Task: estimate the DFT (r2SCAN) result for Na2LiPSe4 (space group #82).
Answer: directionally averaged hole effective mass (harmonic mean) 0.954 m_0